Computed values

Calculations on BaBi7Ti6O24 (space group P1) with DFT (r2SCAN) yield a slope of E$_g$ versus pressure of -24.2 meV/GPa, a calculated volume deformation potential of the band gap a$_V$ of 2.02 eV, a calculated a$_V$ (lowest direct gap) of 0.79 eV and a bulk modulus of 83.8 GPa.

Calculations on tetragonal Rb$_5$Se$_3$ (space group I4/m, tetragonal) with r2SCAN+rVV10 yield an average partial charge on rubidium by Bader partitioning of 0.76 e and an average partial charge on selenium by Bader partitioning of -1.27 e.

Calculations on tetragonal Sr$_2$PdCu$_3$Ga$_4$ (space group P$\bar{4}$m2, tetragonal) with DFT (r2SCAN) yield an average partial charge on strontium by Bader partitioning of 1.38 e, an average partial charge on palladium by Bader partitioning of -0.82 e, an average partial charge on copper by Bader partitioning of -0.50 e and an average partial charge on gallium by Bader partitioning of -0.11 e.

Calculations on monoclinic PdZrTe$_3$ (space group P2$_1$/m, monoclinic) with r2SCAN+rVV10 yield a d$_{NN}$(Pd–Te) of 2.65 Å and a d$_{NN}$(Zr–Te) of 2.85 Å.

With hybrid DFT (HSE06), we obtain for cubic ZrPdAgAl (space group F$\bar{4}$3m, cubic) a calculated VBM–CBM gap of 0.00 eV.

With r2SCAN+rVV10, we obtain for triclinic C$_{15}$H$_{13}$F$_2$NO$_4$ (space group P$\bar{1}$, triclinic) a cell volume per atom of 9.1 Å^3/atom.

Calculations on C3H6NNaO4 (space group P21/c) with r2SCAN+rVV10 yield an E_above_hull of 217 meV/atom, an E$_{coh}$ of 4.39 eV per atom and a crystallographic density D$_x$ of 1.87 g/cc.

With hybrid DFT (HSE06), we obtain for LiMnGe2O6 (space group C2/c) a size of the largest magnetic moment inside any manganese atomic sphere of 3.28 μB.